First-principles data

According to rev-vdW-DF2, the splitting of surface-bound CH3CH2OH into surface-bound CH2CH2OH and one H adatom on Ru(0001) with C6H5C2H5 preadsorbed at an areal density of 1.3 nm⁻² (1.59 nm² cell, PhEt: ethylbenzene) (remark: this method missed its lab check on clean surfaces' barriers; the clean surface's cell may differ in width) has a ΔEa,app (covered − clean), with gas-phase reference states of 0.37 eV.